Simulation summary

* ScCu4Au in F-43m: PBEsol formation enthalpy -0.33 eV/atom
* ZrTaRu2 in P4/mmm: RPA@PBEsol (remark: doubtful: it includes the strain energy of another functional's geometry) formation enthalpy -0.50 eV/atom
* ZrTiPd in P4/nmm: r2SCAN formation enthalpy -0.46 eV/atom
* La2RhNiB2N2 in P-4m2: PBEsol formation enthalpy -1.12 eV/atom
* Tl2H2TeSe in P-1: r2SCAN+rVV10 (remark: doubtful: it includes the strain energy of another functional's geometry) formation enthalpy -0.09 eV/atom
* NaAlTe2 in P-4m2: PBEsol formation enthalpy -0.57 eV/atom
* Ba4Mg2Sb3As in Cm: PBEsol+D3 (remark: doubtful: it includes the strain energy of another functional's geometry) formation enthalpy -0.97 eV/atom
* BePb3Sn2Te6 in C2/m: HSE06 (remark: doubtful: it includes the strain energy of another functional's geometry) formation enthalpy -0.27 eV/atom
* Fe4PtNi in Cmmm: LDA (remark: doubtful: it includes the strain energy of another functional's geometry) formation enthalpy 0.01 eV/atom
* Hf2VAu in P4/mmm: HSE06 formation enthalpy -0.21 eV/atom
* Hg3ZnSTe3 in Amm2: LDA formation enthalpy -0.20 eV/atom
* VSn2S5Se in P3m1: LDA (remark: doubtful: it includes the strain energy of another functional's geometry) formation enthalpy -0.55 eV/atom
* BaSrMg4Ag6 in P6/mmm: optB86b-vdW (remark: doubtful: it includes the strain energy of another functional's geometry) formation enthalpy -0.22 eV/atom
* SnSTe in R-3m: rVV10 formation enthalpy -0.21 eV/atom
* Ti2InN in R3m: MACE-MPA-0 (machine-learned potential) formation enthalpy -1.10 eV/atom
* Sr3VAsO8 in R3m: PBEsol formation enthalpy -2.65 eV/atom